1. amorphous In-Ga-Zn-O (In:Ga:Zn = 3:2:1), O atom (neighbours Zn at 1.99 Å (which has 4 O), In at 2.07 Å (6 O), In at 2.11 Å (6 O), In at 2.61 Å (5 O); 2.44 Å from the defect) at interstitial H (charge -1; as H on metal; nearest metals In at 1.8 Å, In at 1.9 Å, Zn at 3.0 Å, In at 3.2 Å and Ga at 3.2 Å): r2SCAN meta-GGA (remark: not checked against measurements; a learned potential made the glass; usually not the lowest form at this charge; includes a lasting rearrangement of the glass; without the cell's charged background, about 0.2 eV higher per unit of positive charge; with the core hole its sign may differ) initial-state contribution to the O 1s binding energy shift from the average over O atoms in the defect-free film 0.03 eV, initial-state O 1s core-level shift (CLS) from the same atom's binding energy in the pristine structure -0.39 eV
2. (0001)-oriented β-Si$_3$N$_4$ with 6.0 NH$_2$ and 6.0 NH surface species per nm², band of the symmetric C-H stretch of CH3 bonded to N (3 modes per cell) at the reacting site before the step N-Hf(NH2)(NMe2)2* + NH3 → N-Hf(NH2)2(NMe2)* + HNMe2 (earlier: Hf(NMe2)4 binds at N-H and loses NMe2 as HNMe2, then NH3 replaces the grafted group's NMe2 with NH2, releasing HNMe2), in-plane cell area of 1.5 nm²: DFT (PBEsol) (remark: not checked against measurements) infrared intensity I$_⊥$ (per cell, field perpendicular to the surface plane) 61 km/mol
3. Al2O3 on As-terminated GaAs(001), As atom (bonded to 2 Ga at 2.43 to 2.48 Å and 1 Al at 2.65 Å; 0.0 Å from the defect's centre; 0.5 Å into the GaAs from the interface) at an As dangling bond (backed by two Ga) (charge -1; 0.5 Å into the GaAs from the interface) in a stack: HSE06 ΔSCF (remark: atoms' shifts narrowly missed their lab check; one small model of the interface) As 3d binding energy shift with respect to the same atom without the defect -1.22 eV
4. amorphous Al$_2$O$_3$ on an amorphous SiO$_2$ substrate, Al atom (bonded to 4 O at 1.68 to 1.82 Å; 2.3 Å from the defect's centre; 1.1 Å into the amorphous Al2O3 from the interface) at an O vacancy with added H (charge +3; 0.6 Å into the amorphous Al2O3 from the interface) in a stack: HSE06 ΔSCF (remark: atoms' shifts narrowly missed their lab check; one small model of the interface; includes a wider rearrangement of the stack; atoms move off their sites; the passivant doesn't stay bonded at the defect; the frozen core made Al's shifts 12% off in test molecules) Al 2p binding energy shift with respect to the same atom without the defect 2.09 eV